With WC, we obtain for Zn6Se2STe3 [P31m] a formation energy of -0.4 eV atom⁻¹.
Calculations on As3Ga3InSb [Cm, #8] with GGA-PBEsol yield a formation energy of -0.2 eV atom⁻¹.
With PW91, we obtain for MoSi4Ti2W [Pmm2, #25] (remark: doubtful: it includes the strain energy of another functional's geometry) a formation energy of -0.3 eV atom⁻¹.
Calculations on AlO3Sc [C2/m, #12] with GGA-PBEsol (remark: doubtful: it includes the strain energy of another functional's geometry) yield a formation energy of -3.3 eV atom⁻¹.
Calculations on Ag2CdLi [P4/mmm, #123] with PBE+D3(BJ) (remark: doubtful: it includes the strain energy of another functional's geometry) yield a formation energy of -0.2 eV atom⁻¹.
With r²SCAN, we obtain for Sc2GeSiO7 [Cm] a formation energy of -3.1 eV atom⁻¹.
Calculations on Al8Co4Ni2PtRh [I4/mmm, #139] with MACE-MPA-0 (machine-learned potential) yield a formation energy of -0.7 eV atom⁻¹.
With MACE-MPA-0 (machine-learned potential), we obtain for O7Pb2Rb2Sn2 [P-3, #147] a formation energy of -1.6 eV atom⁻¹.